At the rev-vdW-DF2 level, a 5-layer stack of MoS2 in AbA BcB AbA BcB AbA stacking (sites lettered from the bottom, anions in capitals) (remark: not checked against measurements) shows an in-plane lattice parameter a constrained to the monolayer value of 3.163 Å, an interlayer binding energy E_b per interface of 22.66 meV/Å^2, an electrostatic potential step Δφ across the slab (vacuum above minus below) of 0.0 mV and a 2D polarization P_z (+z upward, normal to the layers) of 0.000 pC/m.
According to LDA, a 5-layer stack of WS2 in AbA BcB CbC BcB CbC stacking (sites lettered from the bottom, anions in capitals) (remark: not checked against measurements) has an in-plane lattice parameter a constrained to the monolayer value of 3.131 Å, an electrostatic potential step Δφ across the slab (vacuum above minus below) of -79.1 mV and a 2D polarization P_z (+z upward, normal to the layers) of -0.700 pC/m.